Simulation summary

bond scission CH3CH(CH3)OH* → CH3C(CH3)OH* + H* on Mo(110) bearing 1.1 coadsorbed toluene per nm², 1.75 nm² of surface per periodic cell by harmonic transition-state theory on optB88-vdW//rev-vdW-DF2 (remark: the same calculation in rev-vdW-DF2 missed its lab check on clean surfaces' barriers; may be too fast, as any rise to the separated fragments isn't counted) → 200 °C forward rate constant, log10(k/s⁻¹) 3.8, 300 °C forward rate constant, log10(k/s⁻¹) 5.3, 400 °C forward rate constant, log10(k/s⁻¹) 6.3
monoclinic ZrO2, defect pair of an oxygen vacancy and zirconium-site titanium, charge -1, spin 1/2, on the O site with 3 Zr at a mean 2.09 Å, about C1 symmetry, nucleus: Zr with 6 O at 2.04 to 2.29 Å, 3.36 Å from the atom with the most spin by HSE (remark: hardly checked against measurements for such a metal; the isotropic part is numerically unsure by about 3 MHz; the isotropic part lacks core polarization) → ⁹¹Zr Fermi contact term A_iso 16.1 MHz
anatase-type TiO2 containing 1 interstitial Li and 1 Ti-site Ga for every 16 formula units, fully optimized lattice, most stable atomic arrangement found by LDA (remark: the same calculation in r2SCAN+rVV10 missed its lab check; the rutile cell can't hold a distortion that may lower it; these methods wrongly put other TiO2 phases below rutile) → relative energy (rutile = 0) -36.7 meV per formula unit
one Pt adatom at the triangular-microfaceted B step of the Ru(0001) surface by GGA-PBEsol → energy change on moving from the terrace to the foot of the step -0.850 eV
Co(CH2CHCH2)(CO)3 + SiCl4 → CoCl(CO)3 + SiCl3CH2CHCH2 (gas-phase ligand exchange) by PBE0-D3(BJ)//ωB97X-D3(BJ) (remark: not checked against measurements) → enthalpy of the transition state at 298 K relative to the separated reactants for step 1 of 2 on the triplet pathway 135.2 kJ/mol
InAl3P4 (P-43m), Ta on Al's site, an ordered alloy, with the pure elements as reservoirs by HSE (remark: a hybrid suits this metal reservoir poorly; not checked against measurements) → E_form (E_F at midgap) 2.35 eV, ground-state defect charge for E_F − E_V = E_g/2 1 e, E_f(q = +2, E_F = E_VBM) 0.57 eV, E_f(q = +1, E_F = E_VBM) 1.15 eV, E_f(q = 0, E_F = E_VBM) 2.48 eV
amorphous HfSiO4, reaction Hf-O + HBr → Hf-Br + H-O of one molecule with one Hf-O bond, at one 2.11 Å bond picked as typical, with the attacked Hf bonded to 6 O, and the leaving O to 1 Si and 2 Hf at angles of 92° and 135° to the bond by PBE0-D3(BJ) on r2SCAN+rVV10 geometries (remark: the same calculation in r2SCAN+rVV10 missed its lab check on reaction energies; a learned potential made the glass; other bonds change too; the search is unsure in glasses with a metal; the attacked bond doesn't fully break) → ΔE_rxn (vs. free molecule + empty glass, negative = favourable) 1.06 eV
substitutional In at the Si site 5.0 Å below the Si/Ti-terminated TiSi(210) surface, in the b < c < a setting by rev-vdW-DF2 → perpendicular height of indium measured from the outermost atoms of the clean surface -4.95 angstrom, off-center displacement of In 0.14 angstrom, In–Si NN distance 2.55 angstrom, In–Ti NN distance 2.62 angstrom, atoms-in-molecules (AIM) charge of indium -0.75 e, maximum host-atom displacement Δr_max 0.21 angstrom
t-phase (P42/nmc) HfO2 with La dopants on 6.25% of cation sites and both compensating (1.56%) and uncompensated (3.12%) vacancies on the O sublattice, fully relaxed Hf30La2O61 supercell, one special quasi-random structure by HSE06 on r2SCAN+rVV10 geometries (remark: not checked against measurements; the tetragonal cell is distorted, and is tetragonal only on average) → energy of the highest filled state with respect to the polar Pca2_1 phase's, with the anions as the alignment reference -0.42 eV, lowest unoccupied level relative to that of the polar Pca21 phase, aligned at the anions 0.19 eV
amorphous oxide of In and Ga in the atomic ratio 1:5, Ga atom (bonded to 4 O; 2.29 Å from the defect) at interstitial H (charge -1; as H on metal; nearest metals Ga at 1.6 Å, Ga at 2.3 Å, Ga at 2.4 Å, Ga at 2.9 Å and In at 3.2 Å) by LAK on r2SCAN geometries (remark: such values missed their lab check; a learned potential made the glass; usually not the lowest form at this charge) → C_Q(⁷¹Ga) -18.7 MHz
rhombohedral Bi2Se3 (R-3m), Nb on Bi's site, with the pure elements as reservoirs by HSE (remark: a hybrid suits this metal reservoir poorly; not checked against measurements) → E_form (E_F at midgap) -1.24 eV, ground-state defect charge for E_F − E_V = E_g/2 2 e, E_f(q = +2, E_F = E_VBM) -2.08 eV, E_f(q = +1, E_F = E_VBM) -1.45 eV
ZrSi2 (Cmcm), free-standing 1.1 nm thick (001) film, 6 atomic layers by PBEsol on rescaled r2SCAN geometries → N(E_F) 0.244 states/(eV atom)
single Cl atom on a pristine freestanding 1H-WSe2 monolayer, permeation TS by rev-vdW-DF2 on r2SCAN+rVV10 geometries (remark: bonds of the sheet break open; new bonds form within the sheet) → total spin moment M_s 1 μB
Si DB with Si_2O backbonding near the SiO2/Si(001) interface, 1.2 Å into the Si from interface 1, total charge 0, reaction: Si-H → bare Si + H on a nearby anion by HISS + transition-state theory with a kT/h prefactor (remark: one path at one site in one model; the products have a lower arrangement; the same calculation in HSE06 missed its lab check) → zero-point-corrected log10 of the reverse reaction rate in s⁻¹ at 125 °C 8.5, zero-point-corrected log10 of the reverse reaction rate in s⁻¹ at 400 °C 10.5
sulfur-doped 4H-SiC (P6_3mc) containing 1.3×10²¹ cm⁻³ of substitutional S_C (2.78% of that sublattice), neutral dopants in a periodic supercell, hexagonal site with 4 Si neighbours, lattice fixed at the undoped host's r2SCAN values, site symmetry m, without spin-orbit coupling by LAK on r2SCAN geometries (remark: not checked against measurements; another form is close in energy, and other methods may prefer it) → shift of the valence band maximum on doping, referenced to the host atomic cores -0.062 eV, valence-band-edge spectral weight after doping 97 %, proportion of the VBM wavefunction residing on S 2.9 %
a-InGaZnO4 terminated by OH at an areal density of 6.9 nm⁻², band of the bend of OH bonded to Ga and In (mixed with the bend of OH bonded to two Zn; the 4th highest in wavenumber of 4 such; 2 modes per cell) at the reacting site before the step O-SiH2(NEt2)* + H2O → O-SiH2(OH)* + HNEt2 (earlier: SiH2(NEt2)2 binds at O-H and loses NEt2 as HNEt2), cell covering 1.2 square nanometres by GGA-PBEsol (remark: such values missed their lab check in r2SCAN+rVV10; one small patch, and a learned potential made the glass) → intensity-weighted average harmonic wavenumber 787 cm^-1
Co(0001) (clean surface), ordered monolayer of the carboxylic acid C11H5F17O2 (R-COOH → RCOO* + ½ H2, R = 1H,1H,2H,2H-perfluorodecyl), packing density 3.81 molecules/nm², 2 per supercell by rev-vdW-DF2 (remark: this kind of calculation missed its lab check) → d_SAM (top uncoated-surface atom to top adsorbate atom, excl. H) 15.5 angstrom
InAl3As4 (P-43m), Ru on In's site, an ordered alloy by G0W0 from r2SCAN + r2SCAN relaxation energies (remark: less sure for a partly filled d or f shell; not converged with the cell's size; not checked against measurements) → ε(+/0) − E_v 1.03 eV
(110) surface of CuCl, reaction Cu(tfac)* → Cu vacancy + Cu(tfac)(g) (tfac = trifluoroacetylacetonate) at a top Cu atom (originally bonded to 3 Cl), simulation cell with a 1.60 nm² cross-section parallel to the surface by ωB97M-V//r2SCAN+rVV10 (remark: not checked against measurements; the whole slab distorted, so it may not be the real surface) → energy change on desorption of the etch product 2.22 eV
4H-SiC (P63mc), F on C's site next to Sc on Si's site, 4H polytype, charge +2, on the C site with 4 Si at 1.88 to 1.90 Å and the Si site with 4 C at 1.88 to 1.89 Å, atom: F with 3 Si at 1.87 to 2.35 Å and 1 Sc at 2.09 Å, part of the defect by PBEsol ΔSCF on r2SCAN geometries (remark: such values missed their lab check, which had only other elements) → F 1s BE shift referenced to the fluorine-on-carbon defect with charge +1 0.92 eV
dissociation of adsorbed Al(C2H5)3 into adsorbed Al(C2H5)2 and C2H5 on the Al/Rh-terminated RhAl(110) surface bearing 3.0 PF3 per nm², 1.01 nm² of surface per periodic cell by harmonic transition-state theory on optB88-vdW//rev-vdW-DF2 (remark: the same calculation in rev-vdW-DF2 missed its lab check on clean surfaces' barriers; a bond is so stretched that an adsorbate may be little more than its pieces; the layer rearranges into a higher form than its reference, and a lower one may exist; an adsorbed state may be short-lived; it may split as it lands; may be too fast, as any rise to the separated fragments isn't counted) → 200 °C forward rate constant, log10(k/s⁻¹) 9.8, 300 °C forward rate constant, log10(k/s⁻¹) 10.3, 400 °C forward rate constant, log10(k/s⁻¹) 10.6
Ce_Ti-doped TiO2 anatase (I41/amd) at 3.12% Ti-site occupancy (9.1×10^20 cm^-3), periodic charge-neutral doping, pristine r2SCAN lattice constants, SOC not included by r²SCAN (remark: the same calculation in HSE06 missed its lab check) → calculated ΔE_g on doping (host-like band edges) 0.048 eV
ZrHfO4 (P2_1, No. 4), hafnium-site bismuth, atomically ordered alloy, each species in equilibrium with its pure elemental phase by HSE (remark: a hybrid suits this metal reservoir poorly; not checked against measurements) → E_form (E_F at midgap) 8.16 eV, ground-state defect charge for E_F − E_V = E_g/2 -1 e, E_f(q = +1, E_F = E_VBM) 7.05 eV, E_f(q = -1, E_F = E_VBM) 11.03 eV
amorphous oxide of In and Ga in the atomic ratio 1:2, O atom (bonded to 1 In and 2 Ga; 3.13 Å from the defect) at an O vacancy (charge +2; the missing O was bonded to 2 In and 1 Ga; nearest metals Ga at 2.1 Å, In at 2.2 Å, In at 2.4 Å, Ga at 2.9 Å and Ga at 3.4 Å) by r²SCAN (remark: not checked against measurements; a learned potential made the glass; without the cell's charged background, about 0.2 eV higher per unit of positive charge; with the core hole its sign may differ) → initial-state O 1s core-level binding energy shift relative to the O average in the defect-free film -0.12 eV, O 1s binding energy shift without final-state effects, relative to the same atom in the absence of the defect 0.06 eV
Si, defect pair of a sulfur substitutional and an aluminum substitutional, μ_tot(q = +1) = 0 μB, μ_tot(q = 0) = 1 μB by HSE (remark: such values missed their lab check) → photoluminescence linewidth at 0 K for recombination of a conduction-band electron with the defect in charge state +1 0.03 eV, PL FWHM (0 K, hole capture, initial charge 0) 0.17 eV
hydroxylated α-cristobalite SiO2(101) with 4.9 single silanols per nm², etch step (*CH2)2(*O)SiF + HF(g) + NH3(g) → (*CH2)(*O)SiF2 + *CH3 + NH3(g) (HF breaking the Si-C back bond, with NH3 as the proton's relay; CH2 in place of two of the site's O neighbours), simulation cell with a 1.63 nm² cross-section parallel to the surface by r2SCAN+rVV10 (remark: this method missed its lab check on barriers; a higher saddle may lie on the way; the saddle covers only a later part of the step) → energy barrier from the adsorbed state 1.90 eV, ΔE_TS (relative to the separated reactants) 0.28 eV
fluorite CaF2, defect pair of a fluorine interstitial and calcium-site lanthanum, most stable geometry for each charge state by DD-r2SCAN (remark: the supercell may bias an open shell's anisotropy; not checked against measurements) → lower bound over defect orientations of the formation energy change per unit tensile biaxial strain in the (001) plane, charge +1, Fermi level at VBM -143 meV/%, biaxial strain coefficient of the defect formation energy ((001) plane, tensile positive), highest value over all orientations, charge state +1, Fermi energy at the valence-band edge -134 meV/%, strain derivative of the defect formation energy for uniaxial stress along [110] (tensile strain positive), charge state +1, E_F at the VBM, minimum over defect orientations -59 meV/%, max. dE_f/dε over orientations (uniaxial stress ∥ [110], tensile ε > 0, q = +1, E_F = E_VBM) -20 meV/%
Ni(111) (clean surface), ordered monolayer of the phosphonic acid C12H24F3O3P (R-PO(OH)2 → RPO3H* + ½ H2, R = 12,12,12-trifluorododecyl), packing density 3.85 molecules/nm², 1 per supercell by BEEF-vdW on rev-vdW-DF2 geometries (remark: this kind of calculation missed its lab check; such changes were mostly too negative) → WF shift vs. uncoated substrate 0.44 eV
vitreous La2Si2O7, reaction La-O + H2 → La-H + H-O of one molecule with one La-O bond, at the saddle point for a chosen 2.53 Å La–O bond whose attacked La is bonded to 8 O and whose leaving O is bonded to 4 La at 93°, 103° and 111° to it by r2SCAN+rVV10 (remark: a learned potential made the glass; other bonds change too) → imaginary-mode wavenumber with the rest of the host held rigid 315 cm^-1, La–O distance for the scissile bond (attacked to departing atom) 2.66 angstrom, La–H attack distance (target atom to the attacking atom of the molecule) 2.24 angstrom, internuclear distance r between the attacking and transferred H atoms of the molecule 2.23 angstrom, distance of the transferred hydrogen atom from the leaving oxygen atom 0.98 angstrom
solid Fe(C5H7O3)3 (C5H7O3 has SMILES COC(=O)C=C(C)[O-]), hypothetical molecular crystal isostructural with its aluminum counterpart, space group P-1, 2 formula units per primitive cell by rev-vdW-DF2 (remark: this method missed its lab check on differences between like compounds; melting and decomposition are ignored; this method overstates metal-organics' vapor pressures, on average over tenfold; this functional's sublimation energies depend on the pseudopotentials) → vapour pressure at 25 °C expressed as log₁₀(p/Pa) -4.5, vapour pressure at 100 °C expressed as log₁₀(p/Pa) 0.3, vapour pressure at 150 °C expressed as log₁₀(p/Pa) 2.5, vapour pressure at 200 °C expressed as log₁₀(p/Pa) 4.3, subl. temp. (VP = 1 mmHg) 414 K
an α-In2Se3-type monolayer of In2SeTe2 (Se-In-Te-In-Te from the bottom), the polar form is the one with its fourfold metal below, in a form with the polarity reversed, on its own relaxed lattice by r2SCAN+rVV10 (remark: not checked against measurements; rough, as the gap is nearly or fully closed) → total energy referenced to the polar state 13.19 meV per 5-atom cell
o-HfO2 (Pca2_1, No. 29), defect pair of an oxygen vacancy and hafnium-site silicon, charge -1, spin 1/2, on the O site with 3 Hf at a mean 2.10 Å, about C1 symmetry, nucleus: O with 3 Hf at 2.05 to 2.11 Å, 3.01 Å from the atom with the most spin by r2SCAN on HSE06 geometries (remark: the electron may be partly the host's own; in a test radical the isotropic part was over 25% off the all-electron value) → ¹⁷O hyperfine coupling (A_xx + A_yy + A_zz)/3 -12.3 MHz, ¹⁷O dipolar hyperfine coupling T (A∥ = a_iso + 2T) -1.65 MHz